crystal; space group; method; remark; enthalpy of mixing ΔH_mix from the Pmm2 end members CsRbNa4As2 and CsRbNa4P2 [meV per atom]
Cs2Rb2Na8AsP3; Fmm2; M06-SX; doubtful: it includes the strain energy of another functional's geometry; 0.126